Simulation summary

NH2/NH-terminated β-Si3N4(0001) (6.0 NH2/nm², 6.0 NH/nm²), etch step (*N)2Si(OH)2 + HF(g) → (*N)SiF(OH)2 + *NH (HF breaking the Si-N back bond; once the site has reacted with 1 H2O; the site also has a dative bond to *NH2), 1.50 nm² surface cell by HSE06-D3(BJ)//r²SCAN+rVV10 with a ωB97M-V cluster correction (remark: r2SCAN+rVV10 missed its lab check on barriers; a higher saddle may lie on the way; a lower path may exist; includes the relief of any strain from the step before) => ΔE‡ relative to the adsorbed reactants 1.37 eV, ΔETS vs. isolated reactants 0.61 eV
amorphous InGaZnO_x (In/Ga/Zn molar ratio 3/1/1), O atom (bonded to 3 In and 1 Zn; 3.51 Å from the defect) at interstitial H (charge -1; as a hydroxyl; nearest metals Ga at 2.4 Å, In at 2.5 Å, In at 2.6 Å, Ga at 2.9 Å and In at 3.1 Å) by HSE06 on r²SCAN geometries (remark: such values missed their lab check; a learned potential made the glass; it may ionize in a larger cell; metals trap two of the electrons, and in HSE06 such forms are almost never as stable as charge +1; includes a lasting rearrangement of the glass) => ¹⁷O C_Q 3.05 MHz
interstitial O defect in the near-interface region of an Al2O3/4H-SiC(0001) stack, interface 2 of Al2O3 on C-face 4H-SiC (000-1), 5.0 Å into the 4H-SiC, coordinated by 1 C and 2 Si in charge state +2 and by 3 Si in charge state -2 by HSE06 hybrid DFT (remark: one site in one model) => total spin magnetisation in charge state +1 1 μ_B, d(O–C), shortest bond of the O atom, q = +1 1.379 Å, IAO charge of the O atom, charge state +1 -0.55 e, peak single-atom spin from Hirshfeld population analysis, on C, in the +1 charge state 0.52 μ_B
an O vacancy with added H near the interface of SiO2 on the polar faces of 4H-SiC, 2.6 Å into the amorphous SiO2 from interface 1, the Si face, (0001), of 4H-SiC against SiO2 by HSE06 hybrid DFT (remark: one site in one model; the passivant doesn't stay bonded at the defect; this method missed its lab check) => isotropic C-13 HFC of the atom with the most spin, q = 0 92.9 MHz
a shorted capacitor of polar (Pca21) Hf0.5Zr0.5O2 (001) between TiC(110) electrodes, 8 cation planes thick, ordered alloy, rock-salt TiC strained to fit the film, single domain, polarization counted from cubic fluorite by HSE06 band edges on the r²SCAN+rVV10 line-up (remark: this method missed its lab check; an electrode reconstructed; an interface reacted) => electron Schottky barrier height with polarization pointing away from the interface 2.19 eV, EC − EF at the interface that the polarisation points towards 1.66 eV, Φp (P pointing away from the interface) 3.58 eV, depth of the valence-band maximum below the electrode Fermi level (P toward the interface) 4.11 eV
CaF2(s) [Fm-3m], etch reaction CaF2(s) + HNMe2(g) → CaF(NMe2)(g) + HF(g) by rev-vdW-DF2//r²SCAN+rVV10 (remark: only r2SCAN+rVV10 has a lab check's verdict) => total reaction energy per atom removed 5.74 eV
reaction AlCl* + H* → Al* + HCl* on Al/Cu-terminated θ-CuAl2(101) by harmonic transition-state theory on optB88-vdW//rev-vdW-DF2 (remark: the same calculation in rev-vdW-DF2 missed its lab check on barriers) => log10(kf/s⁻¹) at 200 °C, per site at unit coverages -4.9, log10(kf/s⁻¹) at 300 °C, per site at unit coverages -1.7, log10(kf/s⁻¹) at 400 °C, per site at unit coverages 0.5, log10(k_rev/s⁻¹) at 300 °C, per site at unit coverages 11.2
amorphous In-Ga-Zn oxide (In:Ga:Zn = 2:3:1), O atom (bonded to 2 In and 2 Ga at 1.84 to 2.30 Å), defect-free, quenched sample 8 by HSE06 on r²SCAN geometries (remark: such values missed their lab check; a learned potential made the glass; the sign means little, as η is near 1) => ¹⁷O C_Q 3.50 MHz
CF2/AlN(10-10)-(NH2,H) with one NH2 on every top Al and one H on every top N, intact molecule, surface coverage 1.08 nm^-2 by HSE06-D3//r²SCAN+rVV10 (remark: not checked against measurements; at best metastable, as a reacted form is lower in r2SCAN+rVV10) => E_slab+ads − E_slab − E_ads,free -1.14 eV
aqueous redox couple [Cu(C6H12NO4)(H2O)2]⁺/[Cu(C6H12NO4)(H2O)], written as [Cu(C6H12NO4)(H2O)2]⁺ + e⁻ ⇌ [Cu(C6H12NO4)(H2O)] + H2O, ligand, in any protonation state: bicinate by r²SCAN-D4/SMD//B3LYP-D4 with no outer waters and a literature proton hydration energy (remark: the same calculation in ωB97M-V/SMD missed its lab check; the method's mean absolute error on like measurements is 0.26 V) => standard electrode potential vs SHE -0.37 V
CH3CH2CH2 adsorbed on Rh(100) by optB88-vdW//rev-vdW-DF2 (remark: the same calculation in rev-vdW-DF2 missed its lab check) => ΔE_form (ref. CH4(g) and H2(g)) 1.37 eV
H_i in a-Sn-Zn-O (Sn:Zn = 1:2) by HSE06 (relaxed in HSE06) (remark: a learned potential made the glass; not checked against measurements; the RPA puts such levels lower in energy) => standard deviation among samples of the +1/-1 charge-state transition level, taking the energetically most favourable site for each charge and only hydridic H at charge -1 0.09 eV
InGaAs2, recoiling In atom, CuAu-ordered zinc blende structure, bonded to 4 As, 144-atom cell at 0 K, kicked along [1 0.68 -0.52], 62° from pointing at a bonded neighbour, on a line that passes 1.3 Å from the As atom 4.7 Å ahead, one trajectory after a recoil of 10.9 eV by r²SCAN molecular dynamics => PE at 75.52 fs, referenced to the perfect lattice 5.89 eV, PE at 116.37 fs, referenced to the perfect lattice 6.57 eV, PE at 168.87 fs, referenced to the perfect lattice 7.72 eV, PE at 251.37 fs, referenced to the perfect lattice 8.19 eV, PE at 371.37 fs, referenced to the perfect lattice 6.98 eV, PE at 558.87 fs, referenced to the perfect lattice 6.74 eV
HfO2(-111) (monoclinic phase, bare surface), etch step *HfCl + HCl(g) → *HfCl-Cl + H (on 1 O), where Cl is shared with Hf (HCl splitting its H-Cl bond; once the site has reacted with 1 HCl), 1.31 nm² surface cell by r²SCAN+rVV10 (remark: the saddle covers only a later part of the step) => ZPE(TS) − ZPE(IS), with IS the start of the reaction path 0.00 eV, ΔZPE‡ (separated reactants → TS) 0.14 eV
bond-breaking step that turns adsorbed Hf(NH3)F3 into adsorbed Hf(NH2)F3 plus hydrogen adatom on Hf/N-terminated HfN(100) by r²SCAN+rVV10//rev-vdW-DF2 (remark: the same calculation in rev-vdW-DF2 missed its lab check; the barrier may be too low, as DFT didn't follow the whole path) => reaction barrier measured from the adsorbed reactant 0.07 eV
orthorhombic (Pca2_1) ZrO2(111) ferroelectric capacitor with Ru(0001) electrodes at zero bias, 8 cation planes thick, hcp Ru strained to fit the film, abrupt single-domain model, polarization counted from cubic fluorite, planes counted from the interface that the polarization points away from by r²SCAN+rVV10 (remark: not checked against measurements) => polar cation–anion off-centring along the film normal in cation layer 7 0.18 Å, polar cation–anion off-centring along the film normal in cation layer 8 0.23 Å
an extra O atom in amorphous Ru46W28N26, mean over cells, at the most stable site by r2SCAN meta-GGA (remark: a most stable site has a host atom moved to another place, and a lower one may have been missed; a learned potential made the glass) => nearest-neighbour distance of O 2.01 Å, number of nearest neighbours of O 3.7
isolated (0001)-oriented La2O3 film with 6 cation layers, taken from the hexagonal P-3m1 structure, indexed on a 3.9 × 3.9 × 6.1 Å cell, 2×2 cell, bare, doped with 1 Hf for La and 1 N for O per 53 Å² cell, dopants in the second cation layer by one-shot HSE06 on r²SCAN+rVV10 orbitals and geometries (remark: not checked against measurements) => solution energy (taking up monoclinic HfO2 and NH3 and giving off hexagonal La2O3 and H2O) 3.198 eV per Hf
In-Zn-O in the amorphous phase (In:Zn at. ratio 5:1), O atom (neighbours In at 2.10 Å (which has 5 O), In at 2.12 Å (5 O), In at 2.30 Å (6 O), In at 2.31 Å (5 O); 2.43 Å from the defect) at an O vacancy (charge 0; the missing O was bonded to 4 In; nearest metals In at 1.9 Å, In at 2.3 Å, In at 2.5 Å, In at 2.7 Å and Zn at 3.1 Å) by HSE06 ΔSCF on r²SCAN geometries (remark: not checked against measurements; a learned potential made the glass; it may ionize in a larger cell) => ΔBE(O 1s) relative to the O mean in the defect-free film 0.05 eV
amorphous Ga-Zn oxide (Ga:Zn = 1:1), Ga atom (bonded to 4 O; 3.60 Å from the defect) at interstitial H (charge +1; as a hydroxyl; nearest metals Ga at 2.4 Å, Zn at 2.4 Å, Ga at 3.0 Å, Zn at 3.1 Å and Zn at 3.5 Å) by HSE06 on r²SCAN geometries (remark: such values missed their lab check; a learned potential made the glass) => ⁷¹Ga C_Q -13.9 MHz
INT1 for F⁻-mediated Si–Ge bond cleavage in SiF3–Ge(SiH3)3 (SiGe cluster model) in water, 3 further explicit waters, etchant at 1 mol/L, associative path; at this point: adduct by B3LYP-D4/C-PCM => Si–Ge_LG distance (LG: leaving group) 2.393 Å
(101) surface of α-cristobalite SiO2 with 4.9 Q³ silanols/nm², band of the Si-O stretch of OH bonded to Hf and Si (one mode per cell) at the reacting site after the step Hf-O-H* + SiH(NMe2)3 → Hf-O-SiH(NMe2)2* + HNMe2 (earlier: HfCl4 binds at O-H and loses Cl as HCl, then H2O replaces the grafted group's Cl with OH, releasing HCl (three times)), cell area 1.6 nm² by DFT (PBEsol) (remark: not checked against measurements; the product may have lower forms; rough, from few k-points) => infrared band strength per cell, summed over the two in-plane axes 280 km/mol
gaseous GaHBr2, name: dibromohydridogallium by G0W0@ωB97X-D3(BJ)//ωB97X-D3(BJ) => binding energy of the occupied level numbered 1 from the HOMO, degenerate sets counted once 10.8 eV
niobium trialuminide [I4/mmm, No. 139], D022, uniaxial [100] tension under a fixed hydrostatic pressure of 8 GPa, all other stress components relaxed, stress and strain taken as increments from the hydrostatic state by r2SCAN meta-GGA => enthalpy change ΔH at a tensile strain of 1% 1.2 meV/atom, enthalpy change ΔH at a tensile strain of 2.5% 7.2 meV/atom, enthalpy change ΔH at a tensile strain of 5% 28.2 meV/atom, enthalpy change ΔH at a tensile strain of 7.5% 61.9 meV/atom, enthalpy change ΔH at a tensile strain of 10% 106.8 meV/atom, enthalpy change ΔH at a tensile strain of 12.5% 160.9 meV/atom
Sn on Zn's site near the interface of amorphous Al2O3 on ZnO(11-20), depth in ZnO = 2.3 Å, relative to interface 1 by r2SCAN meta-GGA (remark: one site in one model; one charge is only metastable; the same calculation in HSE06 missed its lab check) => thermodynamic charge-state transition energy (+2/0) from the valence band top of ZnO 1.58 eV
otherwise H-passivated Ge(001)-2×1 surface, reaction SiH3CH3(g) → SiH2CH3* + H* (dissociative adsorption; SiH2CH3 goes to the Ge atom and H to the Sn atom) at the two atoms of one dimer (bare Ge and bare Sn), 2.56 nm² surface cell by rev-vdW-DF2//r²SCAN+rVV10 (remark: r2SCAN+rVV10 missed its lab check on barriers) => forward reaction barrier from the adsorbed state 1.08 eV, energy of the transition state above the separated reactants 0.65 eV, reverse activation barrier Ea(rev) 1.66 eV, overall reaction barrier, maximum energy rise from any state to a subsequent state 1.08 eV
bare (111)-oriented gold surface, ordered monolayer of the carboxylic acid C13H10O2 (R-COOH → RCOO* + ½ H2, R = biphenyl-4-yl), molecular coverage 4.58 nm⁻², 2 per periodic cell by BEEF-vdW on rev-vdW-DF2 geometries (remark: this kind of calculation missed its lab check; such changes were mostly too negative; without the herringbone reconstruction) => ΔΦ -0.93 eV
anatase TiO2 [I41/amd], Y on Ti's site, net spin 2 μB at charge +1 and 1 μB at charge 0 by r2SCAN meta-GGA (remark: the same atoms are lower as another defect; the carrier changes its orbital on the way; the host also self-traps holes; from an extrapolated curve; such barriers missed their lab check, and real ones can be far lower) => classical barrier for hole capture at charge state 0 (configuration-coordinate diagram) 0.17 eV, Marcus barrier height for hole trapping at the defect with charge 0 0.17 eV
Ru2Si [Pnma, No. 62], free-standing (010) nanofilm (thickness 0.8 nm), 4-atomic-layer-thick film by r2SCAN meta-GGA => density of states at the Fermi level 0.487 states/(eV atom)
rutile SnO2 [P42/mnm], Pt migration by the interstitial mechanism, path: the lowest for long-range travel along one line, charge +2 by HSE06 hybrid DFT (remark: not checked against measurements) => E_mig 1.08 eV, ΔVm (> 0 if the migration barrier rises under compression) -0.1 Å³, rate of change of the diffusion barrier with equibiaxial tensile strain in the (001) plane -27 meV/%, slope of the hopping barrier versus tensile strain for uniaxial loading along [100] -6 meV/%
a-InGaZnO4 (6.9 OH/nm²), C atom (in C4H13HfN2O; bonded to 3 H and N; one of 4 alike) of the adsorbed product of the step O-Hf(NMe2)3* + H2O → O-Hf(NMe2)2(OH)* + HNMe2 (earlier: Hf(NMe2)4 binds at O-H and loses NMe2 as HNMe2), adsorbate coverage of 0.86 per nm² by PBEsol ΔSCF on r²SCAN+rVV10 geometries (remark: not checked against measurements; one small patch, and a learned potential made the glass; the surface is metastable, as it has a lower form; the product may have lower forms) => carbon 1s core-electron binding-energy shift relative to C bonded to 3 H and N in gaseous Hf(NMe2)4, averaged over 8 such atoms -0.39 eV
OH* → H* + O* step on HfSi(210) terminated by Si (axes b < c < a) by optB88-vdW//rev-vdW-DF2 (remark: not checked against measurements) => reaction energy with each species adsorbed separately -0.71 eV